DFT results

## Hf3TiSb2As2 [P3m1]
r²SCAN results
5d orbital population per Hf atom (occupied states): 3.2
E_F-referenced center of mass of the occupied Hf 5d partial DOS: -3.09 eV
3d orbital population per Ti atom (occupied states): 3.0
E_F-referenced center of mass of the occupied Ti 3d partial DOS: -2.17 eV
5s orbital population per Sb atom (occupied states): 1.5
E_F-referenced center of mass of the occupied Sb 5s partial DOS: -10.05 eV

## Ta3Mn8Zn [P3m1]
r²SCAN results
shear elastic modulus: 92.2 GPa
Young's modulus: 213 GPa
Poisson's ratio (μ): 0.15
crystal density: 10.4 g/cm3
bulk modulus B: 101 GPa
elastic anisotropy (universal index): 0.08